H interstitial in amorphous In-Ga-Sn-Zn-O with atomic ratio In:Ga:Sn:Zn = 2:1:1:2, mean over sites by DD-PBE0 (remark: a learned potential made the glass; not checked against measurements; leaves out levels buried in the valence band, so may be too shallow; some of its traps are shallow in r2SCAN, and may ionise in a larger cell) => filled KS level relative to the conduction band edge, charge state -1, as a hydroxyl next to two trapped electrons -1.42 eV
interstitial H in amorphous In-Ti oxide (In:Ti = 5:1), mean over sites by HSE06 hybrid DFT (remark: a learned potential made the glass; not checked against measurements; leaves out levels buried in the valence band, so may be too shallow; some of its traps are shallow in r2SCAN, and may ionise in a larger cell) => filled KS level relative to the conduction band edge, charge state -1, as a hydroxyl next to two trapped electrons -1.00 eV
one H atom captured in an O vacancy in a-InSnZnO_x (In:Sn:Zn = 4:1:1), mean over sites by HISS (remark: a learned potential made the glass; not checked against measurements; leaves out levels buried in the valence band, so may be too shallow; some of its traps are shallow in r2SCAN, and may ionise in a larger cell) => E_KS − E_CBM for the filled defect level, q = -1 -1.02 eV
interstitial H in amorphous Ga-Sn-Zn oxide (Ga:Sn:Zn = 1:2:4), mean over sites by HSE06 hybrid DFT (remark: a learned potential made the glass; not checked against measurements; leaves out levels buried in the valence band, so may be too shallow) => filled KS level relative to the conduction band edge, charge state -1, as a hydroxyl next to two trapped electrons -1.21 eV
one H atom captured in an O vacancy in a-AlSnZnO_x (Al:Sn:Zn = 1:2:4), mean over sites by DD-PBE0 (remark: a learned potential made the glass; not checked against measurements; leaves out levels buried in the valence band, so may be too shallow; some of its traps are shallow in r2SCAN, and may ionise in a larger cell) => E_KS − E_CBM for the filled defect level, q = -1 -1.96 eV